First-principles data

When [Bi(NH3)5(H2O)2]³⁺ dissolved in water (distorted pentagonal bipyramidal, singlet) is calculated with ωB97M-V/SMD//B3LYP-D4 with no outer waters, the lowest Wiberg bond order from Bi to ammonia is 0.33, the highest Wiberg bond order from Bi to ammonia is 0.46, the minimum bismuth–water Wiberg bond index is 0.09 and the greatest Bi–Ow Wiberg index among the water ligands is 0.11.